r2SCAN+rVV10 gives the etch step *AuCl2 + *Cl → AuCl3(g) (the Au is an adatom, and takes Cl from the terrace) on Au(111) with 3.4 Cl/nm² on the terrace (1.16 nm² slab cell) (remark: the saddle may be that of another motion) a Au-Cl distance at the transition state (a bond that the reaction forms) of 2.39 Å, a Au-Cl distance at the transition state (a bond that the reaction breaks) of 4.93 Å and a lower bound on the transition state's imaginary frequency of 24 cm-1.